CuIn$_{3}$Sb$_{2}$S$_{2}$ [P$\bar{4}$m2, tetragonal]; SevenNet-l3i5 (machine-learned potential) (remark: without LO-TO splitting); highest zone-center phonon: 247 cm-1
B19 TiAu, +1% biaxial strain parallel to (001); EAM (force field); energy relative to the unstrained cell: 1.523 meV/atom; mean in-plane stress, positive in tension: 1.332 GPa
Pb$_{2}$CuAuO$_{4}$ [P4/mmm, tetragonal]; PBEsol+DMFT (remark: doubtful: the run may have ended in a false, metastable or unconverged electronic or spin state); largest lasting moment of a d shell in the paramagnet: 0.031 μB; largest instantaneous moment of a d shell: 0.507 μB; mass enhancement of the quasiparticles: 1.005
GaP [P4$_{2}$/mnm, tetragonal]; DFT-LDA; highest zone-centre vibration of the computed cell: 412.2 cm⁻¹
ordered Hf$_{0.5}$Ti$_{0.5}$O$_{2}$ [I4$_{1}$/amd, tetragonal]; HSE06 hybrid DFT; calculated band gap: 5.11 eV [experimental value: Hf0.5Ti0.5O2 (orthorhombic, Pbcn): optical gap = 3.42 eV (nanostructure, nanocrystalline sputtered film, allowed indirect transition, optical transmission)]
AlB$_{2}$AsPSb [Cm, monoclinic]; r2SCAN meta-GGA; hole mass (harmonic mean over directions): 0.270 m_e; highest zone-centre vibration of the computed cell: 680.5 cm⁻¹; energy of mixing from AlB2P2Sb and AlB2As2Sb in the P3m1 structure: 0.844 meV/atom
NbVO$_{5}$ [Ama2, orthorhombic], +2.4% biaxial strain parallel to (001); r2SCAN meta-GGA; volume: 20.3 Å³/atom
ZrVSi$_{2}$O$_{7}$ [C2, monoclinic]; HSE06 hybrid DFT; electron effective mass: 2.12 m_e
Rb$_{2}$LiTcO$_{4}$ [I$\bar{4}$, tetragonal]; r2SCAN meta-GGA; density: 4.232 g/cm³; mean distance to the nearest neighbour: 2.116 Å; lattice constant a: 6.056 Å; lattice constant c: 7.271 Å; mean distance from the Li site to its 4 nearest neighbours: 2.001 Å
Ag$_{3}$AuTeSe [R3, rhombohedral]; mBEEF; calculated band gap: 0.50 eV
Hf3RuGa2 [P4/mmm]; PBEsol+DMFT; calculated band gap: 0.00 eV
CaSnO$_{3}$ [R$\bar{3}$, rhombohedral]; DFT (PBEsol); formation energy: -2.34 eV/atom
ordered LiGaS$_{1.5}$Se$_{0.5}$ [C2, monoclinic]; DFT (PBEsol); hole mass (harmonic mean over directions): 0.550 m_e; shear modulus (Hill average): 20.47 GPa; Young's modulus (Hill average): 53.26 GPa; highest zone-centre vibration of the computed cell: 379.1 cm⁻¹; Poisson's ratio (Hill average): 0.301; longitudinal speed of sound in a polycrystal: 4.648 km/s
Rb$_{2}$MgO$_{2}$ [Ibam, orthorhombic]; BEEF-vdW; formation energy: -1.73 eV/atom
AgInSTe [I2$_{1}$2$_{1}$2$_{1}$, orthorhombic]; r2SCAN meta-GGA; calculated band gap: 0.70 eV
In3GaP2Sb2 [C2]; DFT-LDA; volume: 27.4 Å³/atom
Li$_{2}$Ba$_{2}$ZrS$_{5}$ [C2/m, monoclinic]; r2SCAN meta-GGA; volume: 23.5 Å³/atom
CaPdGa$_{2}$Sn [I4mm, tetragonal]; HSE06 hybrid DFT; lowest optical phonon at the zone centre (negative if imaginary): 81.07 cm⁻¹
Y$_{2}$SSe$_{2}$ [Immm, orthorhombic], +1.5% biaxial strain parallel to (100); r2SCAN meta-GGA; lattice constant a: 3.967 Å; lattice constant b: 5.756 Å; lattice constant c: 12.53 Å; density: 4.270 g/cm³; mean distance to the nearest neighbour: 2.803 Å; shortest distance from Y to its first shell of neighbours: 2.782 Å
AuSiAs [R3m], +3% uniaxial strain along [11-20], other dimensions held; DFT (PBEsol); energy relative to the unstrained cell: 6.012 meV/atom; uniaxial stress, positive in tension: 2.805 GPa
MgYScAl [F$\bar{4}$3m, cubic]; DFT-LDA; formation energy: -0.30 eV/atom
La3AuS6 [P-1], -3.6% biaxial strain in the (001) plane, other dimensions held; DFT (PBEsol); energy relative to the unstrained cell: 35.39 meV/atom; mean in-plane stress, positive in tension: -6.898 GPa
Ag$_{2}$MnSbS$_{4}$ [I$\bar{4}$2m, tetragonal]; DFT (PBEsol); density of states within about 0.4 eV of the Fermi level: 0.300 states/eV per atom; spin polarisation near the Fermi level: 67.83 %; highest zone-centre vibration of the computed cell: 314.6 cm⁻¹; largest spin moment on one atom: 3.515 μB
OsHBr$_{6}$ [C2/m, monoclinic], P = 2 GPa; DFT-LDA; magnetic moment: 0.00 μB/atom
HfV2C [Cmmm]; DFT-LDA; density of states within about 0.2 eV of the Fermi level: 0.774 states/eV per atom; mean Fermi velocity: 2.670 10⁵ m/s
Ta$_{2}$VCN$_{2}$ [Cm, monoclinic]; PET-MAD-S 1.6 (machine-learned potential); bulk modulus: 271 GPa
ordered K$_{0.5}$Na$_{0.5}$LiSe [P4mm, tetragonal]; DFT (PBEsol) (remark: without LO-TO splitting); highest zone-center phonon: 386 cm-1
ordered CdI$_{1.5}$Cl$_{1.5}$ [C2, monoclinic]; AM05; hole mass (harmonic mean over directions): 1.363 m_e
Zn4TeS3 [Pm]; HSE06 hybrid DFT (remark: doubtful: the cells may differ in a second way, such as a distortion that only some of them made, so their differences needn't come from the stated change); calculated smallest direct gap: 2.045 eV
PdPtSn$_{4}$ [P4/mmm, tetragonal]; MACE-MPA-0 (machine-learned potential); formation energy: -0.43 eV/atom
Gd2S3-type Y2O3 [Pnma]; HSE06 hybrid DFT; calculated smallest direct gap: 4.292 eV [experimental value: Y2O3 (Ia-3): band gap = 5.6 eV (approximate)]
ScNi$_{2}$Ga$_{2}$ [I4/mmm, tetragonal]; SevenNet-0 (machine-learned potential); lowest optical phonon at the zone centre (negative if imaginary): 62.58 cm⁻¹